Within DFT-PBE, F<sub>9</sub>O<sub>2</sub>Sn<sub>2</sub> (space group Immm, No. 71) is found to have a net moment of 0.08 μB/atom.

Within DFT-HSE06, MgO<sub>11</sub>S<sub>2</sub>Si<sub>2</sub> (space group C2, No. 5) is found to have a net moment of 0.00 μB/atom.